Simulation summary

Crystal; Space group; System; Method; Remark; Surface energy σ [J/m^2]
Zn8Mg3TlTe12; P1; (001) surface; r2SCAN meta-GGA; -; 0.3
PtZn6O8; Fm-3m; (311) surface; r2SCAN meta-GGA; may be polar; 1.4
NbAlN2; P6_3mc; (10-11) surface; r2SCAN meta-GGA; may be polar; 2.0
Cu2KH3P2O8F2; C2/m; (001) surface; r2SCAN meta-GGA; -; 0.3
Sn3GeTe4; R3m; (10-14) surface; r2SCAN+rVV10; -; 0.4
BiNi2Ba5; I4/mcm; (001) surface; r2SCAN meta-GGA; -; 0.5
chalcopyrite MgGeP2; -; (110) surface; r2SCAN+rVV10; -; 0.9
NiFe3; Cmmm; (100) surface; r2SCAN meta-GGA; -; 2.4
V16Zn6GdNaO48; C2; (20-1) surface; r2SCAN meta-GGA; -; 0.5
Sr3CaHfO6; R-3c; (21-31) surface; r2SCAN meta-GGA; -; 1.1
Pd2BaSi2; P4/mmm; (101) surface; r2SCAN meta-GGA; -; 0.9
Ti3Ga2N2; P63/mmc; (0001) surface; r2SCAN meta-GGA; -; 1.2